rev-vdW-DF2 gives the transfer of one N(CH3)2 group from adsorbed Mo(N(CH3)2)3 to the Si-terminated Mo3Si(110) surface to leave adsorbed Mo(N(CH3)2)2 (remark: this method missed its lab check) a forward activation barrier from the adsorbed reactant of 0.42 eV.

optB88-vdW//rev-vdW-DF2 predicts that Al–Br bond cleavage in Al(N(CH3)2)3Br* to give Al(N(CH3)2)3* and Br* on the Al-terminated (110) surface of Al3Ti (remark: the same calculation in rev-vdW-DF2 missed its lab check) has a forward activation barrier from the adsorbed reactant of 0.77 eV.

r²SCAN+rVV10//rev-vdW-DF2 gives the surface reaction CH3NH(a) → CH3(a) + NH(a) over Al-terminated TiAl(110) (γ phase) (remark: the same calculation in rev-vdW-DF2 missed its lab check; the slab's lower magnetic state isn't used) a forward activation barrier from the adsorbed reactant of 1.81 eV.

optB88-vdW//rev-vdW-DF2 predicts that the reaction CH2CHCH* → C2H2* + CH2* on Si-terminated IrSi(011) (axes b < a < c) (remark: the same calculation in rev-vdW-DF2 missed its lab check) has a forward activation barrier from the adsorbed reactant of 1.57 eV.

r²SCAN+rVV10//rev-vdW-DF2 predicts that the elementary step BNB* + * → BN* + B* on Ir(111) (remark: the same calculation in rev-vdW-DF2 missed its lab check) has a forward activation barrier from the adsorbed reactant of 1.62 eV.

optB88-vdW//rev-vdW-DF2 predicts that the reaction RuO(chd)* → RuO* + chd* on Ru(10-15) (chd: 1,3-cyclohexadiene) (remark: the same calculation in rev-vdW-DF2 missed its lab check) has a forward activation barrier from the adsorbed reactant of 0.43 eV.

rev-vdW-DF2 predicts that bond scission in Ta(NH3)Cl3* to give TaCl3* and NH3* on the N-terminated ε-TaN(10-11) slab (remark: this method missed its lab check) has a forward activation barrier from the adsorbed reactant of 0.92 eV.

RPBE//rev-vdW-DF2 gives the reaction (CH3)3CNH2* → (CH3)3CNH* + H* on W(110) a forward activation barrier from the adsorbed reactant of 0.98 eV and an energy of the activated complex relative to the reactant in the gas phase of 0.55 eV.

r²SCAN+rVV10//rev-vdW-DF2 predicts that the surface reaction SiF3_ads → SiF2_ads + F_ads on NiSi(010) terminated by both Ni and Si atoms (axis convention b < a < c) (remark: the same calculation in rev-vdW-DF2 missed its lab check) has a forward activation barrier from the adsorbed reactant of 0.43 eV.

r²SCAN+rVV10//rev-vdW-DF2 predicts that the reaction MoCl2* → MoCl* + Cl* on Mo(110) precovered with 5.3 C per nm² (1.12 nm² cell) (remark: the same calculation in rev-vdW-DF2 missed its lab check on clean surfaces' barriers; the surface itself rearranges; the layer has a lower arrangement that the search missed; the layer rearranges into a higher form than its reference, and a lower one may exist) has a forward activation barrier from the adsorbed reactant of 0.03 eV.

optB88-vdW//rev-vdW-DF2 predicts that Ti(HI)(NH)I2* dissociation into Ti(NH)I2* and HI* on the N/Ti-terminated TiN(100) surface (remark: the same calculation in rev-vdW-DF2 missed its lab check; the top lies below the separated reactants or products) has a forward activation barrier from the adsorbed reactant of 0.03 eV.

optB88-vdW//rev-vdW-DF2 predicts that cyclo[C(O)CCHCH2CCHCHCH2]_ads → cyclo[C(O)CCHCHCCHCHCH2]_ads + H_ads at the rhodium (211) surface (remark: the same calculation in rev-vdW-DF2 missed its lab check) has a forward activation barrier from the adsorbed reactant of 0.76 eV.

optB88-vdW//rev-vdW-DF2 predicts that the reaction vtms* → Si(CH3)3* + CH2CH* on Al-terminated θ-CuAl2(001) (vtms: vinyltrimethylsilane, SiC5H12) (remark: the same calculation in rev-vdW-DF2 missed its lab check) has a forward activation barrier from the adsorbed reactant of 1.20 eV and an energy of the activated complex relative to the reactant in the gas phase of -0.38 eV.

r²SCAN+rVV10//rev-vdW-DF2 gives the reaction CH3CH2CH2* → CH3CHCH2* + H* on Cu(111) (remark: the same calculation in rev-vdW-DF2 missed its lab check) a forward activation barrier from the adsorbed reactant of 0.58 eV.

rev-vdW-DF2 gives the reaction (Cp)* → CHCHCHCHCH* on Si-terminated NiSi2(111) (remark: this method missed its lab check) a forward activation barrier from the adsorbed reactant of 1.66 eV.

rev-vdW-DF2 gives the reaction Al(N(CH3)2)Cl2* → Al(N(CH3)2)Cl* + Cl* on Al/Co-terminated CoAl(110) (remark: this method missed its lab check) a forward activation barrier from the adsorbed reactant of 0.04 eV and an energy of the activated complex relative to the reactant in the gas phase of -2.28 eV.

rev-vdW-DF2 predicts that SiCl* → Cl* + Si* on Si-terminated PtSi(011) (b < a < c setting) (remark: this method missed its lab check) has a forward activation barrier from the adsorbed reactant of 0.35 eV.

optB88-vdW//rev-vdW-DF2 gives the reaction TaH3Cp2* → TaH3(Cp)* + (Cp)* on Si-terminated TaSi2(10-12) (remark: the same calculation in rev-vdW-DF2 missed its lab check; it probably has a faster way to split; DFT didn't follow the whole path) a forward activation barrier from the adsorbed reactant of 0.89 eV and an energy of the activated complex relative to the reactant in the gas phase of -0.53 eV.

RPBE//rev-vdW-DF2 predicts that the elementary step CH2C(CH)NH2* → CH2C(C)NH2* + H* on β-Mo2N(001) (Mo/N termination) (remark: the program warned about an electronic state) has a forward activation barrier from the adsorbed reactant of 0.34 eV.

rev-vdW-DF2 predicts that CH2CHCCH(ads) → CHCHCCH(ads) + H(ads) on hexagonal MoSi2(10-11) (Si termination) (remark: this method missed its lab check; a much lower path may exist) has a forward activation barrier from the adsorbed reactant of 1.14 eV and an energy of the activated complex relative to the reactant in the gas phase of -2.44 eV.

RPBE//rev-vdW-DF2 predicts that CHCN(a) → CH(a) + CN(a) at the Si-terminated CoSi2(111) surface has a forward activation barrier from the adsorbed reactant of 1.44 eV.

rev-vdW-DF2 predicts that the CH3C(a) → CH2C(a) + H(a) step on the C49-TiSi2(021) slab terminated by Si (bulk cell with a < c < b) (remark: this method missed its lab check) has a forward activation barrier from the adsorbed reactant of 1.06 eV.

r²SCAN+rVV10//rev-vdW-DF2 predicts that the reaction CH3CCCCH3* → CH3CCCCH2* + H* on Al/Rh-terminated RhAl(110) (remark: the same calculation in rev-vdW-DF2 missed its lab check) has a forward activation barrier from the adsorbed reactant of 0.72 eV.

RPBE//rev-vdW-DF2 predicts that the reaction SiICH2CHCH2* → CH2CHCH2* + SiI* on Si-terminated MnP-type RhSi(011) (axes b < a < c) has a forward activation barrier from the adsorbed reactant of 0.77 eV.

optB88-vdW//rev-vdW-DF2 gives the reaction C2H4* → CH2CH* + H* on Co(0001) (remark: the same calculation in rev-vdW-DF2 missed its lab check) a forward activation barrier from the adsorbed reactant of 0.61 eV and an energy of the activated complex relative to the reactant in the gas phase of -0.44 eV.

RPBE//rev-vdW-DF2 predicts that the reaction cyclo[CCHCHCHCH]* → cyclo[CCCHCHCH]* + H* on Al-terminated Al3Ta(110) has a forward activation barrier from the adsorbed reactant of 1.43 eV.

rev-vdW-DF2 predicts that the surface reaction SiHOC(CH3)(CHC(CH3)(O))(ads) → acac(ads) + SiH(ads) on CsCl-type RuSi(110) with Ru/Si termination (acac: acetylacetonate) (remark: this method missed its lab check; close to its periodic image, so may depend on the cell's size) has a forward activation barrier from the adsorbed reactant of 0.87 eV.

optB88-vdW//rev-vdW-DF2 gives the reaction C2H6* → 2 CH3* on Si-terminated tetragonal WSi2(112) (remark: the same calculation in rev-vdW-DF2 missed its lab check) a forward activation barrier from the adsorbed reactant of 2.11 eV and an energy of the activated complex relative to the reactant in the gas phase of 1.82 eV.